r2SCAN+SOC gives a neutral vacancy on the Ti sublattice (VTi) in InTiHf₂N (No. 123) (relative to the pure elements, supercell of 30 atoms) a formation enthalpy of 1.75 eV.
rev-vdW-DF2 gives a neutral H interstitial (Hᵢ) in Ni₆PtCo (No. 187) (supercell of 24 atoms) a density of states within about 0.4 eV of the Fermi energy of 1.488 states/eV per atom, a spin polarisation of the electronic states near the Fermi level of -62.14 %, a net spin magnetic moment per cell of 16.91 μB and a largest on-site spin moment of 1.841 μB.
PBEsol predicts that the ordered Sn₀.₈Ge₀.₂Se (100) surface (No. 79) (thickness t = 13.9 Å) has a ⟨d_NN⟩ of 2.715 angstrom, a slab thickness d between the centres of the outermost atoms of 12.76 angstrom and a shortest nearest-neighbor distance of 2.499 angstrom.
r2SCAN predicts that Co replacing Al (CoAl) in AlCu₂Ti (No. 225) (1 in every 8 substituted) has a ΔE_sub of 1.20 eV.
rVV10+SOC gives a two-dimensional crystal of UO₂F₂ (No. 166) (2L) a hole eff. mass (directional harmonic avg.) of 4.351 m_0.
r2SCAN gives a neutral Ni vacancy in Ni3Cu3S8 (R-3m) (28-atom cell) a density of states within about 0.4 eV of the Fermi energy of 0.648 states/eV per atom.
r2SCAN predicts that AlIn₂PAs₂ (No. 6) has a median optical transition energy of 4.360 eV.
DSH gives Al₂InNP₂ (No. 44) a calculated largest spacing between adjacent energy levels near the Fermi level of 1.858 eV and a calculated energy of the lowest unoccupied state relative to the highest occupied state of 1.858 eV.